With r²SCAN, we obtain for rhombohedral Mo$_3$Ta$_4$ (R-3m) an intrinsic resistivity at 300 K of 10.8 uOhm cm. With optB88-vdW, we obtain for tetragonal AgPtZn$_2$ (P4/mmm) an average DOS within approximately ±0.2 eV of the Fermi level of 0.241 states/eV per atom. With MACE-MPA-0 (machine-learned potential), we obtain for Y6SnSiC2 (Fm-3m) a lowest zone-center optical phonon frequency (negative if imaginary) of -49.85 cm^-1. With HSE, we obtain for hexagonal SnHgYb (P6$_3$mc) ((0001) plane strained biaxially by +2%, remaining dimensions unchanged) a calculated VBM–CBM gap of 0.00 eV.